DFT results

Task: estimate the r2SCAN meta-GGA result for monoclinic Pd4Fe3(112) surface (C2/m, No. 12).
Answer: workfunction 4.71 eV

Task: estimate the r2SCAN+rVV10 result for KSbO3-type potassium bismuthate.
Answer: heat of formation -1.34 eV/atom